Calculations on L10 PtZn with PBEsol yield an elastic Debye temperature of 303.8 K.
With PBEsol, we obtain for MAX-phase Ti₂CGe (at 6 GPa) a resistivity at 300 K of 13.7 μΩ cm. Experimentally, Ti2CGe (211 MAX phase, P63/mmc) at ambient pressure has a resistivity of 30 μΩ cm (300 K).